DFT results

At the DFT (PBEsol) level, a tungsten dopant on a niobium site in cubic Co4NbTa in F-43m, No. 216 (1 in 4) (remark: doubtful) shows a net μ_spin per cell of 2.573 μ_B and a largest local magnetic moment (spin contribution) of 0.179 μ_B.